Simulation summary

BGaTi3 [Pm-3m] was studied in DFT-r2SCAN (remark: without LO-TO splitting), where its maximum zone-center phonon frequency (no LO-TO splitting) equals 723 1/cm.

tungsten triselenide [Imma] was studied in DFT-HSE06, where its calculated E_gap equals 0.00 eV.

Within DFT-PBEsol, NiSiZn [P4_2/mmc] is found to have an elastic constant C33 of 248.8 GPa, an elastic constant C44 of 46.90 GPa, an intraband plasma frequency ωp (isotropic average) of 6.598 eV, an unscreened plasma energy in the basal plane of 6.914 eV, a Drude plasma energy ħω_p along the c axis of 5.917 eV and an orientationally averaged ρλ figure of merit of 8.106 10⁻¹⁶ Ω m².

Cd2Be2S3Se [R3m] (-0.5% uniaxial strain along [1-100]) was studied in DFT-r2SCAN, where its static dielectric constant equals 9.1.

Ag4I5Li [R-3m] was studied in PET-OMat-S (machine-learned potential) (remark: without LO-TO splitting), where its maximum zone-center phonon frequency (no LO-TO splitting) equals 233 1/cm.

Within PET-OMAD-S (machine-learned potential), HfTe [P-6m2] is found to have a bulk elastic modulus of 114 GPa.

Within r²SCAN+D3(BJ), Al6AsP2Sb3 [P3m1] is found to have a me* of 0.26 m0.

Within DFT-HSE06, Pt7Sc [Fm-3m] is found to have a formation energy from the elements of -0.61 eV/atom.

CaCdClIO2Pb [Cm] was studied in MACE-MPA-0 (machine-learned potential), where its formation energy from the elements equals -1.68 eV/atom.

Al2AuYZn [I4mm] was studied in DFT (LDA), where its electronic density of states near the Fermi level (within about 0.2 eV) equals 0.395 states/eV per atom.

Hf2NiAu [P4mm] (on the lattice of Ti2NiAu) was studied in DFT-HSE06, where its calculated E_gap equals 0.00 eV.

GaLiRh2 [Fm-3m] was studied in DFT-HSE06 (remark: without LO-TO splitting), where its maximum zone-center phonon frequency (no LO-TO splitting) equals 448 1/cm.

TaS2 [R-3m] (-2.4% biaxial strain in the (0001) plane) was studied in r²SCAN+D3(BJ), where its electronic density of states near the Fermi level (within about 0.2 eV) equals 0.436 states/eV per atom, its mean Fermi velocity ⟨vF⟩ equals 5.836 10⁵ m/s, its E_strained − E_unstrained equals 15.43 meV atom⁻¹ and its average in-plane normal stress (+ tensile, − compressive) equals -5.464 GPa.

Cr2Ta [I4_1/amd] was studied in DFT-PBEsol, where its electronic density of states near the Fermi level (within about 0.4 eV) equals 1.054 states/eV per atom.

Within DFT-HSE06, CsRb2KH4 [P4/mmm] (-1.5% biaxial strain in the (001) plane) is found to have an out-of-plane strain ε⊥ for the (001) orientation of 0.560 %.

HfSi6TiV [Cm] was studied in PBEsol+DMFT, where its largest lasting magnetic moment of any d shell in the paramagnetic regime equals 0.200 μ_B, its maximum instantaneous local moment of a d shell equals 1.870 μ_B and its quasiparticle mass renormalization equals 1.119.

Within DFT-HSE06, As2B4PSb [R3m] (+1% equibiaxial strain in (11-20)) is found to have a lowest q = 0 optical phonon frequency ν_opt (minus sign if imaginary) of 95.53 1/cm.

Cd2STe2Zn [Cm] was studied in DFT (LDA) (remark: doubtful: it includes the strain energy of another functional's geometry), where its formation energy from the elements equals -0.45 eV/atom.

ZnTe [P6422] (-2.4% uniaxial strain along [1-100], other dimensions held) was studied in evGW0@r²SCAN, where its calculated minimum direct energy gap equals 1.716 eV. When unstrained ZnTe (cubic, F-43m) is measured, the band gap is 2.25 eV (300 K).

Within B1WC, NaAlS2 [R-3m] is found to have a lowest q = 0 optical phonon frequency ν_opt (minus sign if imaginary) of -106.5 1/cm.

BiO8Sb3 [C2] was studied in B3LYP, where its calculated E_gap equals 4.20 eV.

Within GW (G₀W₀@r²SCAN), Cl2Cs2F4S [I4/m] is found to have a calculated E_gap of 4.66 eV.

Within r²SCAN+rVV10, germanium monoselenide [Pnma] (at the lattice parameters of SnSe) is found to have a mean nearest-neighbor separation of 2.530 Å and an average Ge-site bond length (3 nearest neighbors) of 2.611 Å.

MgMoN2 [P63/mmc] (+1% uniaxial strain along [0001]) was studied in AM05, where its lowest q = 0 optical phonon frequency ν_opt (minus sign if imaginary) equals 119.2 1/cm, its mean high-frequency relative permittivity equals 11.28 and its long-wavelength index of refraction (isotropic average) equals 3.359.

tin triphosphide [Pmm2] (at the lattice parameters of SnAs3) was studied in HSEsol (remark: without LO-TO splitting), where its maximum zone-center phonon frequency (no LO-TO splitting) equals 360 1/cm.

C4Sn3Ti [P3m1] was studied in DFT-r2SCAN, where its crystal density equals 6.108 g/cm^3, its mean nearest-neighbor separation equals 2.127 Å, its a-axis length equals 3.527 Å, its cell parameter along the c axis equals 11.41 Å and its average Sn-site bond length (4 nearest neighbors) equals 2.176 Å.

CdS4Zn3 [Pm-3m] was studied in DFT-PBEsol, where its electronic density of states near the Fermi level (within about 0.4 eV) equals 0.187 states/eV per atom and its highest Γ-point phonon frequency of the simulation cell equals 314.7 1/cm.

Within PBEsol+DMFT, MoTa3W2 [P4/mmm] is found to have a largest lasting magnetic moment of any d shell in the paramagnetic regime of 0.091 μ_B, a maximum instantaneous local moment of a d shell of 1.727 μ_B and a quasiparticle mass renormalization of 1.020.

Within DFT-HSE06, InRuSc2 [P4/mmm] is found to have a formation energy from the elements of -0.73 eV/atom.

ScGaAl2N4 [Cmmm] (+2% biaxial strain in the (100) plane, other dimensions held) was studied in DFT-r2SCAN, where its E_strained − E_unstrained equals 13.72 meV atom⁻¹ and its average in-plane normal stress (+ tensile, − compressive) equals 11.58 GPa.

Within DFT-PBEsol, HfMo2O8 [P-3m1] is found to have a me* of 0.84 m0.

Within DFT-PBEsol, CdMg4S5 [I-4m2] is found to have a long-wavelength index of refraction (isotropic average) of 2.114 and an optical anisotropy Δn (ne − no) of -0.012.